Q: What does r2SCAN with semicore states give for an O atom (bonded to 2 In, 1 Ga and 1 Zn at 1.93 to 2.33 Å) in low-density a-InGaZnO$_{4}$ (ρ = 5.24 g/cm³) (quenched, defect-free, sample ID 7) (remark: such values missed their lab check; a learned potential made the glass; the sign means little, as η is near 1)?
A: The C_Q(¹⁷O) is -2.37 MHz.